At the PBEsol level, the (10-10) surface of NiAl in R-3m (5.5 Å film) shows a D(E) averaged from about 0.2 eV below to about 0.2 eV above E<sub>F</sub> of 0.716 states/eV per atom. At the PBEsol level, the (11-20) surface of TiSiC2 in P3m1 (6.5 Å film) shows a γ<sub>surf</sub> of 2.10 J/m2. At the PBE0@PBE level, a neutral vacancy on the oxygen sublattice (next to 1 Ge and 2 Si) in orthorhombic ordered Ge<sub>0.5</sub>Si<sub>0.5</sub>O<sub>2</sub> in P2<sub>1</sub>2<sub>1</sub>2 (24-atom cell) shows a theoretical width of the largest electronic gap close to E<sub>F</sub> of 4.572 eV and a theoretical HOMO-LUMO gap of 4.572 eV. At the PBEsol level, a (11-20) slab of trigonal SnSi<sub>4</sub>C<sub>3</sub>Ge<sub>2</sub> in P3m1 (3.5 Å film) shows an electron affinity of 4.16 eV.